- Sn₃GeSSe₇, ultrathin sheet, in-plane εxx = εyy = -1%: MACE-MPA-0 (machine-learned potential) energy relative to the unstrained structure 1.956 meV/atom, average in-plane stress σ2D (+ tensile, − compressive) -0.778 N/m